Simulation summary

BaSI (No. 12), (010)-oriented surface, 9.5 Å thick film | r²SCAN | EA 2.78 eV
Ga₄SiO₈ (No. 12), (001)-oriented surface, 15.1 Å thick film | HSE | EA 4.82 eV
CaTiF₆ (No. 12), (010)-oriented surface, 11.6 Å thick film | DFT-LDA | EA 5.05 eV
ZnVO₃ (No. 2), (001)-oriented surface, 15.0 Å thick film | r²SCAN | EA 4.44 eV
SrO, (101̄1)-oriented slab, thickness of about 15 Å, with substitution of the outermost O by Se | r²SCAN-L | EA 5.25 eV
Co₂V₂O₇ (No. 12), (010)-oriented surface, 8.5 Å thick film | HSEsol | EA 3.93 eV
SbSeCl (No. 156), two-dimensional structure, 2 ML | r²SCAN+D3(BJ) (remark: doubtful) | EA 4.36 eV
MnAs₂F₁₂ (No. 2), two-dimensional structure, 2 ML | r²SCAN+rVV10 | EA 5.32 eV
AgIBr₂ (No. 12), (100)-oriented surface, 3.7 Å thick film | DFT-LDA | EA 4.89 eV
SrPO₃F (No. 14), (001)-oriented surface, 10.3 Å thick film | GGA-PBEsol | EA 1.88 eV
Al3PAsSb (C2221), (110) surface, 11.0 Å film | r²SCAN+D3(BJ) | EA 4.08 eV
Cu₂HgGeSSe₃ (No. 8), (010)-oriented surface, 8.0 Å thick film | r²SCAN | EA 4.47 eV
InGaSTe, neutral tellurium vacancy (V_Te) in a sheet, 36-atom simulation cell | HSE (remark: doubtful) | EA 5.01 eV
CuGeNO (Pmc21), (010) surface, 13.5 Å film | r²SCAN | EA 4.76 eV
Hf₃S₂SeTe₃ (No. 157), two-dimensional structure, 2 ML | r²SCAN+D3(BJ) | EA 4.70 eV
CaAlSiN₃ (No. 4), (100)-oriented surface, 9.8 Å thick film | DFT-LDA | EA 1.45 eV
Sc₃AsTe₃ (No. 11), (010)-oriented surface, 9.9 Å thick film | MS-PBEl | EA 4.78 eV
LaYCrN4 (P21/m), (110) surface, 7.6 Å film | HSE | EA 1.98 eV
Ni₅O₈ (No. 12), (100)-oriented surface, 13.5 Å thick film | HSE (remark: not the ground state) | EA 4.36 eV
Sc₂CS (No. 194), (112̄0)-oriented surface, 8.5 Å thick film | HSE | EA 3.51 eV
Al2B2P3Sb (R3m), (11-20) surface, 7.3 Å film | DFT-LDA | EA 4.52 eV
Cd2Zn3S2Se3 (R3m), (11-20) surface, 8.0 Å film | HISS | EA 3.63 eV
Hg2Zn2STe3 (Cm), (010) surface, 6.5 Å film | HSE12 | EA 3.62 eV
SnPtO₄, neutral tin vacancy (V_Sn) in a sheet, 36-atom simulation cell | r²SCAN | EA 7.41 eV